First-principles data

We ran CHGNet 0.3.0 (machine-learned potential) on monoclinic AgGe2Te3 (No. 15) (ε_biax = +2% in the (010) plane, all other strains zero) and found that its E_strain is 5.429 meV/atom and its avg. in-plane stress (+ = tension) is 1.639 GPa.
We ran DFT-PBEsol on monoclinic ordered Cd0.6Zn0.4Te (No. 8) (under biaxial strain of -1.6% in the (100) plane) and found that its E_strain is 3.891 meV/atom and its avg. in-plane stress (+ = tension) is -1.191 GPa.
We ran WC on half-Heusler YNiBi (under biaxial strain of +2% in the (001) plane) and found that its E_strain is 10.54 meV/atom and its avg. in-plane stress (+ = tension) is 3.789 GPa.
We ran MACE-MPA-0 (machine-learned potential) on orthorhombic MnCo3Pd (No. 44) (under biaxial strain of -3.6% in the (010) plane) and found that its E_strain is 11.03 meV/atom and its avg. in-plane stress (+ = tension) is -5.130 GPa.
When Cu8Ga (I4/mmm) (+1% uniaxial strain along [001]) is calculated with PET-OMat-S (machine-learned potential), the E_strain is 0.268 meV/atom and the uniaxial stress σ (positive in tension) is 0.713 GPa.
When orthorhombic HfCoNiSi2 (No. 66) (under biaxial strain of +1.2% in the (001) plane) is calculated with MACE-MPA-0 (machine-learned potential), the E_strain is 3.906 meV/atom and the avg. in-plane stress (+ = tension) is 3.791 GPa.
We ran rev-vdW-DF2 on WMo2S2Te4 (P3m1) (+2% uniaxial strain along [11-20], other dimensions held) and found that its E_strain is 4.102 meV/atom and its uniaxial stress σ (positive in tension) is 2.856 GPa.
We ran PET-OMat-S (machine-learned potential) on MnTiF6 (Fm-3m) (-1.5% biaxial strain in the (111) plane, other dimensions held) and found that its E_strain is 3.447 meV/atom and its avg. in-plane stress (+ = tension) is -2.430 GPa.
We ran DFT-r2SCAN on trigonal ordered Cd0.375Zn0.625S0.75Te0.25 (No. 156) (under biaxial strain of -0.8% in the (0001) plane) and found that its E_strain is 1.080 meV/atom and its avg. in-plane stress (+ = tension) is -0.917 GPa.
When tetragonal Cs2PdHgBr6 (No. 139) (under uniaxial strain of -3% in the [100] direction) is calculated with PET-OMat-S (machine-learned potential), the E_strain is 1.226 meV/atom and the uniaxial stress σ (positive in tension) is -0.379 GPa.
When triclinic CuS2C2O6F6 (No. 2) (under uniaxial strain of -1% in the [010] direction) is calculated with SevenNet-0+D3(BJ) (machine-learned potential), the E_strain is 0.105 meV/atom and the uniaxial stress σ (positive in tension) is -0.273 GPa.
When tetragonal Zr2AgNi3In2 (No. 115) (under uniaxial strain of -3% in the [001] direction) is calculated with DFT-r2SCAN (remark: doubtful), the E_strain is 2.722 meV/atom.
We ran PET-OMAD-S (machine-learned potential) on MgZnMo2O8 (P2) (+2.25% shear strain between [010] and [001]) and found that its E_strain is 0.871 meV/atom and its τ is 1.120 GPa.
When trigonal SnGe4Si7 (No. 156) (ε_biax = +3% in the (0001) plane, all other strains zero) is calculated with DFT-r2SCAN, the E_strain is 23.34 meV/atom and the avg. in-plane stress (+ = tension) is 5.419 GPa.
When cubic SiH4 (silane) (No. 217) (under biaxial strain of -1.6% in the (111) plane) is calculated with MACE-MPA-0+D3(BJ) (machine-learned potential), the E_strain is 0.242 meV/atom and the avg. in-plane stress (+ = tension) is -0.206 GPa.
When orthorhombic Pb3SnSeTe2S (No. 25) (under biaxial strain of -1.6% in the (001) plane) is calculated with DFT-HSE06 (remark: doubtful: the cell may not be fully relaxed), the E_strain is 4.545 meV/atom.
When tetragonal Cs2UO4 (cesium uranate) (No. 139) (under biaxial strain of +0.75% in the (001) plane) is calculated with r2SCAN+D3(BJ), the E_strain is 1.101 meV/atom and the avg. in-plane stress (+ = tension) is 1.127 GPa.
We ran MACE-MPA-0 (machine-learned potential) on orthorhombic IrIn2 (No. 70) (under uniaxial strain of -0.75% in the [100] direction) and found that its E_strain is 0.460 meV/atom and its uniaxial stress σ (positive in tension) is -0.963 GPa.
We ran SevenNet-l3i5 (machine-learned potential) on YMnFeGe2 (I-4m2) (+1.5% biaxial strain in the (001) plane) and found that its E_strain is 3.385 meV/atom and its avg. in-plane stress (+ = tension) is 2.130 GPa.
We ran PET-MAD-S 1.6 (machine-learned potential) on cubic ordered Sr0.25Ca0.75Po (No. 221) (under biaxial strain of +1.5% in the (110) plane) and found that its E_strain is 3.542 meV/atom and its avg. in-plane stress (+ = tension) is 1.044 GPa.
When tetragonal Co5Pd (No. 123) (ε_biax = +3% in the (110) plane, all other strains zero) is calculated with SevenNet-l3i5 (machine-learned potential), the E_strain is 24.50 meV/atom and the avg. in-plane stress (+ = tension) is 10.74 GPa.
When orthorhombic DyRu2BP (No. 63) (under biaxial strain of -1.5% in the (001) plane) is calculated with MACE-MPA-0 (machine-learned potential), the E_strain is 6.903 meV/atom and the avg. in-plane stress (+ = tension) is -4.954 GPa.
When LiAgCrO4 (I-4) (+3.6% uniaxial strain along [001], other dimensions held) is calculated with DFT (LDA), the E_strain is 3.978 meV/atom and the uniaxial stress σ (positive in tension) is 2.569 GPa.
When orthorhombic C2H6Cl5SeTa (No. 36) (+3.38% [001]/[100] shear strain) is calculated with MACE-MPA-0+D3(BJ) (machine-learned potential), the E_strain is -0.095 meV/atom and the τ is -0.053 GPa.
When 4H-germanium (+1.5% [11-20]/[1-100] shear strain) is calculated with Tersoff (force field), the E_strain is 0.930 meV/atom and the τ is 0.881 GPa.
We ran SevenNet-l3i5 (machine-learned potential) on tetragonal ordered Mo0.5W0.5O3 (No. 99) (under uniaxial strain of -1.6% in the [110] direction) and found that its E_strain is 5.054 meV/atom and its uniaxial stress σ (positive in tension) is -6.930 GPa.
When orthorhombic ordered SnS0.75Te0.25 (No. 38) (ε_biax = +1.6% in the (100) plane, all other strains zero) is calculated with DFT-PBEsol, the E_strain is 3.877 meV/atom and the avg. in-plane stress (+ = tension) is 1.600 GPa.
We ran SevenNet-l3i5 (machine-learned potential) on tetragonal Pt4Ni5 (No. 139) (under biaxial strain of +0.8% in the (001) plane) and found that its E_strain is 1.161 meV/atom and its avg. in-plane stress (+ = tension) is 1.755 GPa.
When hexagonal HgP2 (No. 194) (ε_biax = +3% in the (0001) plane, all other strains zero) is calculated with r2SCAN+D3(BJ) (remark: doubtful: two programs disagree under rev-vdW-DF2), the E_strain is 16.82 meV/atom.
We ran GFN1-xTB (tight binding) on CoPtNi2Si4 (Pm) (+2% uniaxial strain along [100], other dimensions held) (remark: doubtful: it relaxed to a cell whose proportions differ from the given one's by over 8%) and found that its E_strain is 3.308 meV/atom and its uniaxial stress σ (positive in tension) is 3.545 GPa.
When tetragonal ordered In0.75Ga0.25Sb (No. 121) (under uniaxial strain of +2% in the [110] direction, other dimensions fixed) is calculated with MS1, the E_strain is 3.132 meV/atom and the uniaxial stress σ (positive in tension) is 1.451 GPa.
When η2-AlCu (No. 12) (under biaxial strain of +2.25% in the (001) plane) is calculated with DFT-r2SCAN (remark: doubtful), the E_strain is 9.828 meV/atom.